First-principles data

We ran r2SCAN+rVV10 on BaAgSn₂S₄ in Cmcm and found that its C_abs/V of a small sphere in water (400–700 nm) is 6.9 μm²/μm³ and its C_abs/V of a small sphere in water (700–1350 nm) is 3.7 μm²/μm³.

We ran HSE on CsK₂CdH₅ in I4/mcm and found that its calculated Eg is 3.85 eV.